Simulation summary

| formula | symmetry | case | theory | mean atomic volume [Å^3/atom] |
|---|---|---|---|---|
| Fe4Pd | I4/mmm | - | PBE | 12.7 |
| MgLa2WO6 | R-3 | biaxially strained by +2.4% in the (11-20) plane | PET-OMat-S (machine-learned potential) | 13.3 |